Relaxed structures from a DFT study of these cases:
- a Ga dangling bond (backed by three As) with Mg in place of the Ga near the interface of Al2O3 on In0.5Ga0.5As(110)
- a Ga dangling bond (backed by three As) near the interface of Al2O3 on In0.5Ga0.5As(110)

They can include metastable forms and reference structures, such as a clean host or a free molecule. Learned potentials proposed many of the starting structures, and made any amorphous part.

A periodic cell (Al60As54Ga29H3In24MgO90), relaxed in HSE06:
261
Lattice="11.849 0 0 0 12.4576 0 0.4713 -0.3127 30.4117" pbc="T T T"
As 1.533 4.004 0.073
As 1.509 8.399 0.121
As 7.367 8.259 0.193
As 1.625 12.45 0.31
As 7.832 4.128 0.443
Ga 9.087 1.892 0.644
Mg 2.739 6.204 0.747
Ga 8.91 6.454 0.663
Ga 8.95 10.03 0.719
Ga 2.703 10.34 0.845
As 7.743 12.277 0.825
Ga 2.724 2.084 0.879
H 8.554 12.285 2.108
In 0.204 4.103 2.343
In 0.27 8.253 2.433
In 6.151 4.147 2.521
In 6.097 8.236 2.493
In 0.177 12.36 2.499
As 10.483 2.015 2.643
As 4.456 2.129 2.613
As 4.53 6.169 2.586
As 10.46 6.205 2.554
As 4.413 10.259 2.604
As 10.443 10.257 2.649
In 5.836 12.407 2.692
As 1.71 4.13 4.551
As 7.689 4.101 4.633
Ga 3.181 6.155 4.645
Ga 9.056 6.19 4.634
As 1.762 8.212 4.603
As 7.658 8.253 4.605
As 1.739 12.399 4.624
Ga 9.012 2.008 4.665
Ga 3.073 2.059 4.69
Ga 3.084 10.308 4.692
Ga 9.003 10.331 4.67
As 7.595 12.406 4.669
In 0.144 -0.049 6.699
As 10.393 2.017 6.72
In 0.136 4.102 6.653
In 6.078 4.097 6.713
As 4.478 6.163 6.738
As 10.392 6.174 6.716
In 0.134 8.247 6.658
In 6.07 8.237 6.696
As 4.48 10.32 6.724
As 10.395 10.335 6.709
In 6.049 -0.042 6.78
As 4.456 2.036 6.752
As 1.725 -0.051 8.785
As 7.659 -0.044 8.835
Ga 3.077 2.039 8.822
Ga 9.033 2.026 8.803
As 1.699 4.103 8.769
As 7.662 4.094 8.802
Ga 3.074 6.176 8.773
Ga 9.028 6.174 8.8
As 7.667 8.25 8.775
As 1.708 8.255 8.754
Ga 3.089 10.325 8.766
Ga 9.025 10.335 8.775
As 4.467 6.168 10.811
In 6.062 8.237 10.847
In 11.978 8.261 10.849
As 4.491 10.325 10.793
As 10.372 10.335 10.841
In 6.044 -0.03 10.906
In 11.984 -0.049 10.869
As 4.444 2.03 10.902
As 10.382 2.026 10.886
In 6.055 4.093 10.877
In 11.986 4.092 10.881
As 10.392 6.171 10.883
Ga 8.918 10.357 12.848
As 1.756 -0.084 12.933
As 1.767 4.096 12.945
Ga 3.115 6.179 12.864
Ga 9.001 6.174 12.949
As 1.758 8.263 12.896
Ga 3.165 10.327 12.861
As 7.588 -0.009 13.012
Ga 3.115 2.005 13.013
Ga 8.984 2.034 12.95
As 7.607 4.113 12.991
As 7.615 8.232 12.952
In 11.854 -0.107 14.877
As 10.463 2.058 14.948
In 11.95 8.329 14.927
As 10.274 10.296 14.858
As 4.586 10.395 14.875
In 12.045 4.111 15.03
As 4.38 6.168 14.978
As 10.437 6.179 14.988
In 6.006 8.218 15.039
In 5.993 4.088 15.087
As 4.454 1.999 15.153
In 6.238 0 15.309
Ga 2.61 6.454 16.692
Ga 3.025 10.305 16.735
As 1.62 -0.092 16.921
As 7.893 3.877 16.95
Ga 8.933 10.283 16.931
Ga 2.8 2.033 17.023
Ga 9.015 6.055 16.999
As 1.376 8.486 17.137
Ga 9.533 1.839 17.236
As 7.573 8.091 17.167
As 1.482 4.254 17.324
As 7.819 0.005 17.438
H 3.977 10.413 18.001
H 7.121 3.994 18.245
O 3.582 6.629 18.33
O 10.329 9.976 18.296
O 10.762 2.788 18.44
O 9.956 5.533 18.846
O 3.388 1.448 18.903
O 10.453 0.45 19.074
O 4.978 4.053 19.146
Al 11.297 4.397 19.062
Al 10.982 11.325 19.219
Al 2.091 0.134 19.29
Al 3.789 5.275 19.404
Al 3.859 7.84 19.574
Al 7.037 8.438 19.615
O 5.16 9.017 19.579
Al 9.734 9.094 19.732
O 8.045 9.865 19.693
O 0.793 11.166 19.733
O 8.757 7.651 19.871
Al 11.14 1.798 19.955
Al 4.013 2.674 19.999
O 6.263 11.558 20.071
O 2.777 4.077 20.238
O 1.088 1.353 20.27
Al 8.995 6.018 20.251
O 2.296 8.359 20.348
Al 4.852 10.604 20.33
O 3.196 11.269 20.252
O 5.926 2.289 20.427
Al 6.233 4.006 20.406
O 0.724 5.705 20.432
O 7.342 5.373 20.533
O 4.519 6.492 20.519
Al 1.886 10.098 20.537
O 10.915 3.597 20.72
O 11.281 8.525 20.675
Al 6.307 0.664 20.767
O 10.066 10.717 20.774
Al 8.096 11.19 20.772
Al 0.789 7.39 20.907
O 8.033 0.515 21.126
O 6.693 7.938 21.388
Al 1.662 4.614 21.498
Al 5.931 6.315 21.6
O 10.651 1.204 21.702
O 3.532 2.131 21.678
Al 1.837 1.783 21.794
O 5.447 4.497 21.925
O 9.822 5.921 21.872
Al 11.178 9.933 21.979
O 5.226 0.399 22.078
O 4.974 10.173 22.104
Al 8.994 1.408 22.244
Al 10.205 4.187 22.239
O 1.186 9.947 22.153
O 7.752 10.475 22.4
O 1.126 3.201 22.519
Al 6.452 9.245 22.545
O 8.726 3.142 22.622
O 2.624 5.428 22.73
O 0.568 7.075 22.72
O 1.396 0.5 22.962
Al 4.806 1.955 22.996
Al 10.628 7.139 23.005
Al 11.448 0.417 23.062
O 5.192 6.587 23.167
O 10.421 8.867 23.188
Al 4.75 11.591 23.236
Al 4.327 5.018 23.344
O 11.033 11.232 23.294
O 8.934 0.429 23.719
O 11.122 4.376 23.722
Al 1.958 9.651 23.717
O 2.886 8.169 23.833
O 6.435 1.952 23.889
Al 1.96 6.611 23.914
O 4.263 3.401 24.04
Al 7.949 11.378 23.954
Al 7.566 3.294 24.13
O 3.202 10.881 24.128
O 4.076 0.72 24.16
O 6.138 8.719 24.177
O 6.248 11.676 24.187
Al 0.458 2.987 24.299
O 11.169 1.555 24.373
Al 4.526 7.642 24.396
Al 2.332 0.56 24.482
O 10.119 6.699 24.625
Al 10.711 10.032 24.597
O 6.859 4.719 24.709
O 3.614 6.015 24.914
O 0.69 9.679 24.909
O 2.052 2.231 24.956
O 8.862 10.269 24.956
Al 9.494 1.28 25.229
Al 5.988 0.652 25.273
Al 11.232 5.328 25.262
O 8.803 2.916 25.356
O 0.909 6.387 25.386
Al 3.682 2.775 25.572
O 12.094 3.838 25.855
Al 6.551 8.494 25.895
O 2.049 -0.209 26.032
O 7.706 0.462 25.955
Al 3.321 11.026 25.963
O 7.517 6.993 26.079
O 4.817 8.165 26.113
Al 9.268 7.017 26.159
O 5.003 1.794 26.335
Al 6.821 5.303 26.333
O 4.928 11.464 26.299
O 10.769 10.308 26.369
Al 3.783 5.606 26.64
O 2.995 3.981 26.734
O 10.194 5.634 26.758
O 2.519 9.705 26.808
Al 0.651 9.941 26.761
Al 8.982 10.086 26.781
O 10.076 1.411 26.876
O 7.134 9.807 26.912
Al 1.181 6.811 27.131
Al 8.977 3.039 27.158
O 5.358 5.473 27.162
Al 1.32 3.658 27.255
O 9.449 8.358 27.281
O 2.899 6.956 27.439
O 7.718 4.29 27.503
Al 3.733 8.566 27.497
O 12.145 8.267 27.559
Al 7.916 0.328 27.715
Al 5.756 10.725 27.677
Al 1.755 0.309 27.811
O 0.935 1.953 27.78
O 0.743 5.268 27.94
O 0.498 11.448 27.949
O 9.07 11.458 27.965
Al 4.954 1.202 28.081
O 3.389 0.539 28.24
Al 11.086 1.849 28.235
O 6.279 -0.133 28.289
O 8.045 1.97 28.277
O 10.4 3.497 28.303
Al 10.859 5.197 28.343
O 4.745 9.566 28.459
Al 10.675 8.246 28.617
Al 10.721 11.473 28.768
Al 6.964 3.286 28.872
O 5.431 2.562 29.019
O 10.513 6.594 29.341
O 10.694 0.697 29.489
O 10.569 9.81 29.473
